crystal & case & theory & remark & result \\
\hline
an uncharged 180° domain wall in an SnS-type monolayer of SiTe & started on a row with an upper metal, two walls per 6 cells & r2SCAN+rVV10 & not checked against measurements; the gap closes, so it's sensitive to the k-mesh; the wall may be at a saddle, and functionals differ widely & domain wall energy (negative if stripe domains are favored) 95.59 meV/Å \\
uncharged 180° domain wall in an SnS-type monolayer of Pb2STe (Pb and S above, Pb and Te below) & started between two rows, two walls per 6 cells & GGA-PBEsol & not checked against measurements; the wall may be at a saddle, and functionals differ widely & domain wall energy (negative if stripe domains are favored) 14.97 meV/Å; peak polar displacement between the walls normalised to that of the uniformly polarised layer 1.02 \\
uncharged 180° domain wall in a CuInP2S6-type monolayer of CuScP2Se6 & started between two rows of mobile ions, two walls per 4 cells & GGA-PBEsol & not checked against measurements; the wall may be at a saddle, and functionals differ widely & domain wall energy (negative if stripe domains are favored) -10.09 meV/Å; wall width from the steepest gradient between rows 5.3 angstrom; peak polar displacement between the walls normalised to that of the uniformly polarised layer 1.07 \\